Task: estimate the DFT (PBEsol) result for Hf-site In in monoclinic hafnium oxide in P2_1/c, No. 14 (net charge -1 e).
Answer: minimum indium–oxygen separation r_min 2.09 Å, In–O stretching force constant for the nearest O atom 7.3 eV/Å², distance between In and its 2nd closest neighboring O atom 2.11 Å, In–O stretching force constant for the 2nd nearest O atom 6.3 eV/Å², 3rd shortest In–O interatomic distance 2.17 Å and spring constant for stretching between indium and the 3rd closest oxygen atom 4.3 eV/Å²

Task: estimate the DFT (PBEsol) result for ZnInGaO4 in R3m (ordered model).
Answer: In-O bond length (6 nearest O atoms) 2.19 Å and k_stretch(In–O) for the 6 nearest O atoms 4.1 eV/Å²

Q: What does DFT (r2SCAN) give for In on Zr's site in monoclinic ZrO2 in P21/c (charge -1)?
A: The distance between In and its 4th closest O neighbour is 2.24 Å, the bond-stretching force constant k between In and its 4th closest O atom is 2.7 eV/Å², the distance between In and its 5th closest O neighbour is 2.25 Å, the bond-stretching force constant k between In and its 5th closest O atom is 2.3 eV/Å², the distance between In and its 6th closest O neighbour is 2.28 Å and the bond-stretching force constant k between In and its 6th closest O atom is 1.2 eV/Å².

Task: estimate the DFT (r2SCAN) result for In on Al's site in α-Al2O3 in R-3c (charge -2, In relaxed off the site).
Answer: indium–oxygen separation (3 closest O atoms neighbouring In or its initial position) 2.19 Å, In–O stretching force constant for the 3 nearest O atoms among the neighbors of In and of its initial site 7.2 eV/Å², In–O distance (4th to 6th nearest O among the neighbors of In and of its initial site) 2.52 Å and In–O stretching force constant for the 4th to 6th nearest O among the neighbors of In and of its initial site 0.9 eV/Å²

Q: What does DFT (r2SCAN) give for In on Be's site in wurtzite BeO in P63mc (charge +1)?
A: The In-O bond length (3 nearest O atoms) is 1.97 Å, the k_stretch(In–O) for the 3 nearest O atoms is 18.8 eV/Å², the distance between In and its 4th closest O neighbour is 1.98 Å and the bond-stretching force constant k between In and its 4th closest O atom is 17.1 eV/Å².

Q: What does DFT (r2SCAN) give for Ga-site In in beta-gallium oxide (uncharged, at the octahedral gallium position)?
A: The minimum indium–oxygen separation r_min is 2.08 Å, the In–O stretching force constant for the nearest O atom is 9.1 eV/Å², the In–O distance (2nd to 3rd nearest O atoms) is 2.10 Å, the radial force constant kr between In and each of the 2nd to 3rd closest neighbouring O atoms is 8.5 eV/Å², the distance between In and its 4th closest O neighbour is 2.16 Å and the bond-stretching force constant k between In and its 4th closest O atom is 5.9 eV/Å².